{"compound": "glassy InGaZnO4", "system": "reaction In-O + NH3 → In-NH2 + H-O of one molecule with one In-O bond, one typical reaction site, bond length 2.14 Å, first shell of the attacked In: 6 O, of the leaving O: 1 Ga and 2 In at 120° and 131° to the bond", "method": "r2SCAN+rVV10", "remark": "not checked against measurements; a learned potential made the glass; other bonds change too; the search is unsure in glasses with a metal", "energy of the unreacted molecule adjacent to the bond vs. the isolated molecule and guest-free glass [eV]": 1.64}
{"compound": "glassy TiO2", "system": "reaction Ti-O + CH3OH → Ti-OCH3 + H-O of one molecule with one Ti-O bond, one bond selected for low E_TS, r = 1.84 Å, CN(attacked Ti) = 6 O, CN(leaving O) = 2 Ti, θ(Ti–O–Ti) = 101°", "method": "r2SCAN on r2SCAN+rVV10 geometries", "remark": "not checked against measurements; a learned potential made the glass; other bonds change too; the search is unsure in glasses with a metal; includes a lasting rearrangement of the glass", "energy of the unreacted molecule adjacent to the bond vs. the isolated molecule and guest-free glass [eV]": 0.44}